## monoclinic Y4Li4Se3STe4 (Pm)
r²SCAN results
directional harmonic mean hole mass ⟨1/mh*⟩⁻¹: 0.549 m_0

## C12H8AgN5O3 (C2), at 1.5 GPa
r2SCAN+D3(BJ) results
remark: doubtful
directional harmonic mean hole mass ⟨1/mh*⟩⁻¹: 3.972 m_0

## BaSrTl4O4 (P2/m)
r2SCAN+rVV10 results
directional harmonic mean hole mass ⟨1/mh*⟩⁻¹: 0.600 m_0

## triclinic WSBr4 (tungsten thiotetrabromide) (P-1), lattice parameters set to WSCl4 values
r2SCAN+D3(BJ) results
remark: doubtful
directional harmonic mean hole mass ⟨1/mh*⟩⁻¹: 1.232 m_0

## SrIn2O4 (Ama2), +1.5% biaxial strain in the (001) plane, other dimensions held
r²SCAN results
directional harmonic mean hole mass ⟨1/mh*⟩⁻¹: 1.282 m_0
E_strain: 2.668 meV atom⁻¹
half-trace of the in-plane stress tensor (compression negative): 1.716 GPa

## triclinic C16H4Cl4N4 (P-1)
HSE06+D3 results
remark: doubtful
directional harmonic mean hole mass ⟨1/mh*⟩⁻¹: 1.342 m_0

## trigonal CdBAsO5 (P3_121)
r²SCAN results
remark: doubtful
directional harmonic mean hole mass ⟨1/mh*⟩⁻¹: 1.514 m_0

## monoclinic I2Br (C2), uniaxial ε_[100] = +1%, ε⊥ = 0
SOGGA results
remark: doubtful
directional harmonic mean hole mass ⟨1/mh*⟩⁻¹: 0.979 m_0

## monoclinic C4H2N10O7 (Pc), under an applied pressure of 1.5 GPa
LDA results
remark: doubtful
directional harmonic mean hole mass ⟨1/mh*⟩⁻¹: 2.954 m_0

## rhombohedral H4PbPCl3 (R3)
GGA-PBEsol results
directional harmonic mean hole mass ⟨1/mh*⟩⁻¹: 0.206 m_0

## orthorhombic Ca2SiSe4 (Cmmm)
r²SCAN results
directional harmonic mean hole mass ⟨1/mh*⟩⁻¹: 0.370 m_0
median optical excitation energy: 5.664 eV

## cubic Cs2LiNF6 (Fm-3m)
GGA-PBEsol results
remark: doubtful
directional harmonic mean hole mass ⟨1/mh*⟩⁻¹: 4.514 m_0

## monoclinic C7H5P (Pc)
optB88-vdW results
remark: doubtful
directional harmonic mean hole mass ⟨1/mh*⟩⁻¹: 3.370 m_0

## orthorhombic LaYAl2O6 (Imm2), +0.8% axial strain in the [100] direction
GGA-PBEsol results
remark: doubtful
directional harmonic mean hole mass ⟨1/mh*⟩⁻¹: 1.645 m_0

## AgInSe2 (P42/m)
LAK results
directional harmonic mean hole mass ⟨1/mh*⟩⁻¹: 1.080 m_0

## rhombohedral LiH3N3C3Se3Cl (R3m)
r²SCAN results
directional harmonic mean hole mass ⟨1/mh*⟩⁻¹: 1.035 m_0